We ran HSE on Ga_Al in zinc-blende AlP (neutral) and found that its distance from Ga to P (the 4 nearest P) is 2.37 Å and its stretching force constant between Ga and P (the 4 nearest P) is 6.0 eV/Å².